Calculated properties

crystal, space group, method, calculated band gap [eV]
Sr₂ZnGeSi₂, P6₃/mmc, r2SCAN meta-GGA, 0.0
Ag₂HgSiSeS₃, Cm, HSE06 hybrid DFT, 1.3